Calculated properties

HSE predicts that the (001) facet of KTcO3 [P21/m] (19.6 Å film) (remark: doubtful: it includes the strain energy of another functional's geometry) has a surface energy of 0.1 J m-2. LDA gives the (010) facet of Sc3Ga2N5 [Immm] (8.9 Å film) (remark: doubtful: it includes the strain energy of another functional's geometry) a surface energy of 1.2 J m-2. r²SCAN gives the (100) surface of CaGe3 [I4/mmm] (7.6 Å film) a surface energy of 0.5 J m-2. r²SCAN+D3(BJ)-ATM predicts that the (100) facet of InGa3Al2As6 [C2] (18.2 Å film) (remark: doubtful: it includes the strain energy of another functional's geometry) has a surface energy of 0.9 J m-2. HSE12 gives the (101) facet of Sc5Ru4Au [P4/mmm] (9.4 Å film) (remark: doubtful: it includes the strain energy of another functional's geometry) a surface energy of 2.2 J m-2. r²SCAN gives the (001) facet of Ti3Nb2C4 [C2/m] (13.1 Å film) a surface energy of 2.5 J m-2. optB86b-vdW gives the (110) facet of Ba2AuSb [Fm-3m] (14.3 Å film) (remark: doubtful: it includes the strain energy of another functional's geometry) a surface energy of 0.6 J m-2. mBEEF gives the (100) facet of Zr2TiN2 [C2/m] (9.2 Å film) (remark: doubtful: it includes the strain energy of another functional's geometry) a surface energy of 2.6 J m-2. PBEsol+D3 predicts that the (11-20) facet of Sr2AsI [R-3m] (13.7 Å film) (remark: doubtful: it includes the strain energy of another functional's geometry) has a surface energy of 0.8 J m-2. r²SCAN+SOC gives the (001) facet of CaMgIn [Pnma] (17.5 Å film) (remark: doubtful: it includes the strain energy of another functional's geometry) a surface energy of 0.8 J m-2. MACE-MPA-0 (machine-learned potential) gives the (001) facet of B31 NiSi (5.5 Å film) a surface energy of 1.8 J m-2. LDA gives the (001) facet of PtS2 [Fd-3m] (10.0 Å film) (remark: doubtful: it includes the strain energy of another functional's geometry) a surface energy of 1.0 J m-2.